Calculated properties

| crystal | space group | case | functional | result |
|---|---|---|---|---|
| IrSi | Pnma | Si-site Os (Os(Si)) | DFT (r2SCAN) | q_Bader(Os) 0.28 e; atomic magnetic moment of osmium 0 μ_B; relaxation volume 5.8 Å³; shortest Os-Ir interatomic distance 2.45 Å; shortest Os-Si interatomic distance 2.75 Å |
| TiN | Fm-3m | Os migration by the interstitial mechanism | DFT (r2SCAN) | Bader atomic charge of osmium in the transition-state configuration 0.00 e; μ(Os) at the transition state 0 μ_B; relaxation volume ΔV_rel at the transition state 26.0 Å³; closest Os-N contact in the saddle-point configuration 1.91 Å; closest Os-Ti contact in the saddle-point configuration 2.03 Å |